| Formula | Space group | System | Theory | Calculated direct gap E_g,dir [eV] |
|---|---|---|---|---|
| Cs2KNaOI2 | Immm | +2.4% biaxial strain in the (001) plane | B3LYP+SOC | 3.031 |